Crystal & Symmetry & System & Functional & Remark & Result \\
\hline
3C-SiC & F-43m & interstitial C, net spin 0 μB at charge +2 and 1 μB at charge +1 & r2SCAN + one-dimensional multiphonon theory with HSE06 coupling & the carrier changes its orbital on the way; such values missed their lab check badly, and real capture can be far faster & direct multiphonon hole capture cross-section at 300 K, charge state +1 5e-19 cm² \\
monoclinic hafnia & P2$_{1}$/c & N-Ti pair (N$_\text{i}$–Ti$_\text{Hf}$), net spin 1 μB at charge 0 and 0 μB at charge -1 & r2SCAN + one-dimensional multiphonon theory with HSE06 coupling & one charge is never the lowest (negative U); the host also self-traps holes; from an extrapolated curve; other routes probably dominate; depends on where the coupling is taken; such values missed their lab check badly, and real capture can be far faster & direct multiphonon hole capture cross-section at 300 K, charge state -1 1.2e-17 cm² \\